Formula  Space group  System  Functional  Surface energy [J/m2]
TaW6(21-37) slab  R-3m, no. 166  -  r²SCAN+D4  3.96
LiZnGeTaN4  I-4  (110) surface  r2SCAN  1.58
Ca2Cu9Au(110) slab  Pmmm, no. 47  -  r2SCAN  1.26
K4TaNb3O8F8  P2/c  (010) surface  r2SCAN  0.41